Simulation summary

## cupric molybdate (CuMoO4) [Cmcm]
DFT-HSE06 results
calculated energy band gap: 3.4 eV